Calculated properties

Q: What does rev-vdW-DF2 give for IrO2* → IrO* + O* on Ir(111)?
A: The Ir–O distance in the transition state, breaking bond is 2.44 Å, the imaginary frequency of the transition state (magnitude, rigid slab) is 193 1/cm, the total net Bader charge of the adsorbed species in the TS geometry is -0.62 e and the ZPVE correction to the forward barrier height is -0.02 eV.